Computed values

1. Rh (Fm-3m), migration of the iodine interstitial, on the way I takes a site of Rh and pushes that atom out, at the highest saddle for diffusion in three dimensions, I next to 12 Rh, host Rh displaced off the lattice sites: r2SCAN shortest I-Rh distance 2.60 Å, distance of I from the nearest ideal Rh site (a vacated one) 0.09 Å
2. an isolated pair of neutral B and Cd atoms, lowest electronic state found, head-on collision, by centre-of-mass energy: scalar-relativistic PBE0 (remark: not checked against measurements) distance of closest approach (at 1000 eV) 0.3918 Å, distance of closest approach (at 3000 eV) 0.2491 Å
3. bare Si(100), with buckled dimers (p(2×2)), Ge atom (in Cl2Ge; bonded to 2 Cl, and to Si of the surface) of reacted GeCl4 (split into Cl2Ge (on Si) and 2 × Cl (on Si)), coverage 0.85 per nm²: r²SCAN+rVV10 (remark: other products may be lower) shortest bond length Ge-Cl 2.47 Å, longest bond length Ge-Cl 2.54 Å, bond length Ge-Si (to the surface) 2.49 Å, height above the adsorbate-free surface's top heavy atom 2.1 Å
4. clean W(110) surface, reaction Hf(NMe2)4 → Hf(NMe2)3* + NMe2* (Hf(NMe2)4 = tetrakis(dimethylamido)hafnium) at a full inhibitor layer of acetylacetone (enol) (bound by Hacac → C5H7O2* + ½ H2; 2.7 per nm²), 1.48 nm² cell, gas at 10 Pa: transition-state theory on rev-vdW-DF2//r²SCAN+rVV10 (remark: not checked against measurements; an unconfirmed saddle; the inhibitors move aside, over an unknown barrier; with estimated vibrations) log10 of the rate constant of the reaction from the adsorbed state in s⁻¹ (250 °C) -11.3
5. amorphous InGaZnO4, O atom (of a hydroxyl; neighbours In at 2.14 Å (which has 6 O), Zn at 2.21 Å (6 O); H at 0.981 Å; 0.98 Å from the defect) at interstitial H (charge +1; as a hydroxyl; nearest metals Zn at 2.5 Å, Zn at 2.5 Å, In at 2.6 Å, In at 2.8 Å and In at 3.1 Å): r2SCAN (remark: not checked against measurements; a learned potential made the glass; includes a lasting rearrangement of the glass; without the cell's charged background, about 0.2 eV higher per unit of positive charge; with the core hole its sign may differ) initial-state O 1s binding-energy shift (relative to its element's mean in the defect-free film) 0.24 eV, initial-state O 1s binding-energy shift (relative to the same atom without the defect) 0.76 eV
6. a-Ta3N5, reaction Ta-N + H2O → Ta-OH + H-N of one molecule with one Ta-N bond, at one 2.06 Å bond picked for a low transition state, with the attacked Ta bonded to 6 N, and the leaving N to 3 Ta at angles of 103° and 119° to the bond: transition-state theory on r²SCAN+rVV10 (remark: not checked against measurements; a learned potential made the glass; other bonds change too; may be several orders of magnitude too high; the search is unsure in glasses with a metal; the attacked bond doesn't fully break; no tunnelling or back reaction) log10 of the rate per bond in s⁻¹ (in equilibrium with the gas at 1 bar, 25 °C) 8.8
7. SiO2 (amorphous, surface OH: 4.1 nm⁻²), band of the torsion of OH bonded to Si (mixed with the bend of OH bonded to Si; the higher in wavenumber of 2 such; one mode per cell) at the reacting site after the step O-SiHCl2* + H2O → O-SiHCl(OH)* + HCl (earlier: SiHCl3 binds at O-H and loses Cl as HCl), 1.5 nm² cell: r²SCAN+rVV10 (remark: not checked against measurements; one small patch, and a learned potential made the glass; the product may have lower forms) infrared intensity (per cell, field normal to the surface) 36 km/mol
8. gas-phase reaction Al(EtCp)(CH3)2 → Al(CH3)3 + cyclo[C(CH2)CHCHCHCH]: CCSD(T)//PBE0-D3(BJ) (remark: the same calculation in ωB97M-V missed its lab check on main-group barriers; a bond opens before this saddle, over an unknown barrier) activation enthalpy at 298 K (one step) 192.9 kJ/mol
9. surface reaction IrH(CO)4_ads → IrH(CO)3_ads + CO_ads over Ir(111): rev-vdW-DF2 (remark: this method missed its lab check; it probably has a faster way to split; no saddle, as the path falls straight to the products; a reactant or product has no intact minimum) energy of the proposed path's top relative to the gas-phase reactant -3.24 eV
10. reaction of adsorbed Al(CH3)3 with adsorbed TiI4 to give adsorbed Al(CH3)3I and adsorbed TiI3 on Al-terminated γ-TiAl(110): RPBE//rev-vdW-DF2 (remark: may include the slab's own magnetism; an adsorbed state has a lower form, perhaps behind a barrier; the saddle is only one stage's, and another may be higher; DFT didn't follow the whole path; the top lies below the separated reactants or products) activation barrier from the separately adsorbed reactants -0.37 eV
11. clean Ru(0001) surface, etch step XeF2(g) → F (on 3 Ru) + XeF (on 2 Ru) (XeF2 breaking its Xe-F bond), 1.01 nm² cell: r²SCAN+rVV10 (remark: not checked against measurements; no saddle was found) activation barrier (from the start of the path) 0.00 eV
12. rutile SnO2 (P42/mnm), migration of the copper interstitial, path: the lowest for long-range travel along one line, charge +2: r2SCAN (remark: the supercell may bias an open shell's anisotropy; not checked against measurements) lowest principal value of the saddle's elastic dipole less the ground state's orientation average (positive if it expands the crystal) 0.4 eV, middle principal value of the saddle's elastic dipole less the ground state's orientation average (positive if it expands the crystal) 1.1 eV, highest principal value of the saddle's elastic dipole less the ground state's orientation average (positive if it expands the crystal) 1.1 eV